First-principles data

With rev-vdW-DF2, we obtain for H<sub>2</sub> adsorbed on the Ir(111) surface with 2.5 preadsorbed Cp ligands per nm² (slab cell with a surface area of 1.61 nm²) (remark: this method missed its lab check on clean surfaces) an adsorption energy (negative if bound) of -0.11 eV.
With r²SCAN with half a core hole, we obtain for an O atom (neighbours Zn at 1.92 Å (which has 5 O), Zn at 1.93 Å (4 O), Zn at 1.95 Å (4 O), Zn at 2.06 Å (5 O)) in amorphous In-Zn-O with In:Zn = 1:5 (defect-free quenched configuration #1, spectral broadening 1 eV, measured ZnO peak used as the energy calibration standard) (remark: such values missed their lab check; a learned potential made the glass) an onset of the O K-edge absorption (where the cross-section reaches 0.25 Mb) of 532.35 eV, a centroid of the O K-edge absorption (over 528 to 548 eV) of 539.10 eV, a peak energy of the O K-edge absorption (1st of 3 peaks) of 536.4 eV, a peak energy of the O K-edge absorption (2nd of 3 peaks) of 538.5 eV and a peak energy of the O K-edge absorption (3rd of 3 peaks) of 542.9 eV.